{"formula": "ScZrPd2Sn2", "sg": "R3m", "xc": "r2SCAN meta-GGA", "shear modulus [GPa]": 44.8, "Young's modulus [GPa]": 119, "Poisson ratio": 0.33, "density [g/cm³]": 7.54, "hydrostatic bulk modulus [GPa]": 115, "universal anisotropy index": 0.02}
{"formula": "CaCd2Sb2", "sg": "P-3m1, trigonal", "xc": "r²SCAN+rVV10", "shear modulus [GPa]": 23.2, "Young's modulus [GPa]": 59.7, "Poisson ratio": 0.29, "density [g/cm³]": 5.94, "hydrostatic bulk modulus [GPa]": 46.3, "universal anisotropy index": 0.28}
{"formula": "PdAg6Au", "sg": "P4/mmm, tetragonal", "xc": "r2SCAN meta-GGA", "shear modulus [GPa]": 37.0, "Young's modulus [GPa]": 101, "Poisson ratio": 0.36, "density [g/cm³]": 11.6, "hydrostatic bulk modulus [GPa]": 118, "universal anisotropy index": 1.1}
{"formula": "Ba8As4OF2", "sg": "I4/mmm, tetragonal", "xc": "r²SCAN+rVV10", "shear modulus [GPa]": 12.2, "Young's modulus [GPa]": 33.6, "Poisson ratio": 0.37, "density [g/cm³]": 5.20, "hydrostatic bulk modulus [GPa]": 44.5, "universal anisotropy index": 7.9}
{"formula": "Er2Ti3Si4", "sg": "P41212, tetragonal", "xc": "r2SCAN meta-GGA", "shear modulus [GPa]": 87.0, "Young's modulus [GPa]": 211, "Poisson ratio": 0.21, "density [g/cm³]": 6.21, "hydrostatic bulk modulus [GPa]": 122, "universal anisotropy index": 0.12}
{"formula": "AgHg2InS4", "sg": "I-42m, tetragonal", "xc": "r²SCAN+rVV10", "shear modulus [GPa]": 13.0, "Young's modulus [GPa]": 36.4, "Poisson ratio": 0.40, "density [g/cm³]": 6.27, "hydrostatic bulk modulus [GPa]": 62.3, "universal anisotropy index": 1.5}
{"formula": "TiW4", "sg": "C2/m, monoclinic", "xc": "r2SCAN meta-GGA", "shear modulus [GPa]": 109, "Young's modulus [GPa]": 287, "Poisson ratio": 0.32, "density [g/cm³]": 16.4, "hydrostatic bulk modulus [GPa]": 268, "universal anisotropy index": 0.13}
{"formula": "CaMgRh", "sg": "Pnma, orthorhombic", "xc": "r2SCAN meta-GGA", "shear modulus [GPa]": 30.2, "Young's modulus [GPa]": 78.1, "Poisson ratio": 0.29, "density [g/cm³]": 4.41, "hydrostatic bulk modulus [GPa]": 62.5, "universal anisotropy index": 0.44}
{"formula": "Ca2MnNbO6", "sg": "P21/m", "xc": "r²SCAN+U", "shear modulus [GPa]": 83.3, "Young's modulus [GPa]": 212, "Poisson ratio": 0.27, "density [g/cm³]": 4.57, "hydrostatic bulk modulus [GPa]": 154, "universal anisotropy index": 0.27}
{"formula": "Mg2ZnWO6", "sg": "R3", "xc": "r2SCAN meta-GGA", "shear modulus [GPa]": 81.5, "Young's modulus [GPa]": 207, "Poisson ratio": 0.27, "density [g/cm³]": 6.15, "hydrostatic bulk modulus [GPa]": 149, "universal anisotropy index": 0.17}
{"formula": "Zr2CrAl3", "sg": "P63/mmc, hexagonal", "xc": "r2SCAN meta-GGA", "shear modulus [GPa]": 89.5, "Young's modulus [GPa]": 213, "Poisson ratio": 0.19, "density [g/cm³]": 4.93, "hydrostatic bulk modulus [GPa]": 116, "universal anisotropy index": 0.02}
{"formula": "VRu6Ga5", "sg": "Immm, orthorhombic", "xc": "r2SCAN meta-GGA", "shear modulus [GPa]": 106, "Young's modulus [GPa]": 278, "Poisson ratio": 0.30, "density [g/cm³]": 10.4, "hydrostatic bulk modulus [GPa]": 237, "universal anisotropy index": 0.09}